DFT results

trigonal In4GaB3Sb8 (P3m1, trigonal) by r²SCAN => energy of mixing from InBSb2 and InGaSb2 in the P3m1 structure 0.864 meV/atom